Simulation summary

With rev-vdW-DF2, we obtain for the reaction NiCp2* → Ni(Cp)* + (Cp)* on Ni/Si-terminated NiSi(111) (remark: the saddle has no imaginary mode on a rigid slab; the saddle is mainly another motion than the bond's breaking) a d(Ni–C) at the transition state for the bond being cleaved of 2.01 Å, a net QTAIM charge on the adsorbate in the transition state of -0.51 e and a change in forward activation energy on including zero-point energy of -0.08 eV.
With rev-vdW-DF2, we obtain for the reaction Ni(cyclo[C(CHCH3)CHCHCHCH])* → Ni* + cyclo[C(CHCH3)CHCHCHCH]* on Al/Ni-terminated NiAl(110) (remark: DFT didn't follow the whole path) a d(Ni–C) at the transition state for the bond being cleaved of 2.83 Å, a rigid-slab imaginary frequency at the first-order saddle point, given as a positive number of 54 cm^-1, a net QTAIM charge on the adsorbate in the transition state of -1.30 e and a change in forward activation energy on including zero-point energy of -0.06 eV.
With rev-vdW-DF2, we obtain for the reaction Ni(CO)2* → Ni(CO)* + CO* on Ni-terminated δ-Ni2Si(100) (axes b < a < c) a d(Ni–C) at the transition state for the bond being cleaved of 2.24 Å, a rigid-slab imaginary frequency at the first-order saddle point, given as a positive number of 83 cm^-1, a net QTAIM charge on the adsorbate in the transition state of -0.27 e and a change in forward activation energy on including zero-point energy of 0.00 eV.
Calculations on Ni(C₂H₅)Cl* dissociation into NiCl* and C₂H₅* on Ni(111) with rev-vdW-DF2 yield a d(Ni–C) at the transition state for the bond being cleaved of 2.72 Å, a rigid-slab imaginary frequency at the first-order saddle point, given as a positive number of 37 cm^-1, a net QTAIM charge on the adsorbate in the transition state of -0.32 e and a change in forward activation energy on including zero-point energy of -0.01 eV.